Crystal & Symmetry & Case & Method & Remark & Result \\
\hline
TlVN2 & Fd-3m & - & DFT-PBEsol & - & lowest optical phonon frequency at Γ (imaginary shown as negative) -159.7 cm-1; birefringence n_∥ − n_⊥ relative to the optic axis 0.000 \\
MnRh2In & P4/mmm & - & DFT-r2SCAN & - & lowest optical phonon frequency at Γ (imaginary shown as negative) 138.6 cm-1 \\
LiPtPd2 & P4/mmm & - & DFT-HSE06 & - & lowest optical phonon frequency at Γ (imaginary shown as negative) 124.5 cm-1 \\
Zr2WCo3AlGe2 & Pm & - & PET-OMat-S (machine-learned potential) & - & lowest optical phonon frequency at Γ (imaginary shown as negative) 58.81 cm-1 \\
C20H18F2N2O4 & P-1 & 1 GPa & r2SCAN+D3(BJ) & doubtful: the cell isn't fully relaxed & lowest optical phonon frequency at Γ (imaginary shown as negative) 52.41 cm-1 \\
AgCd2AlSe4 & Cm & - & PET-OMat-S (machine-learned potential) & - & lowest optical phonon frequency at Γ (imaginary shown as negative) 26.62 cm-1 \\
Hf2TiNi4Ge4 & Immm & - & DFT-PBEsol & - & lowest optical phonon frequency at Γ (imaginary shown as negative) 82.68 cm-1 \\
NaInSnF6 & P312 & - & DFT-PBEsol & - & lowest optical phonon frequency at Γ (imaginary shown as negative) 49.25 cm-1 \\
Na4UO5 & I4/m & ε_[001] = +2.25%, uniaxial & DFT-PBEsol & - & lowest optical phonon frequency at Γ (imaginary shown as negative) 115.7 cm-1; mean high-frequency relative permittivity 3.518; direction-averaged n(0) 1.876; birefringence n_∥ − n_⊥ relative to the optic axis 0.109 \\
MnFe6 & C2/m & - & MEAM (force field) & not the ground state & lowest optical phonon frequency at Γ (imaginary shown as negative) 85.46 cm-1 \\
WCu4 & I4/m & - & SevenNet-l3i5 (machine-learned potential) & - & lowest optical phonon frequency at Γ (imaginary shown as negative) 145.5 cm-1 \\
Cu2HfSe3 & C2/m & - & PET-OMat-S (machine-learned potential) & - & lowest optical phonon frequency at Γ (imaginary shown as negative) 29.81 cm-1 \\
Ca2Co3Au & R-3m & - & r2SCAN+rVV10 & - & lowest optical phonon frequency at Γ (imaginary shown as negative) 114.4 cm-1 \\
IrCo4Ag & P3m1 & - & DFT-PBEsol & - & lowest optical phonon frequency at Γ (imaginary shown as negative) 48.38 cm-1 \\
V5Pb & Cmmm & - & DFT-HSE06 & - & lowest optical phonon frequency at Γ (imaginary shown as negative) 125.2 cm-1 \\
Mg2CuAl & P63/mmc & - & EAM (force field) & - & lowest optical phonon frequency at Γ (imaginary shown as negative) 32.20 cm-1 \\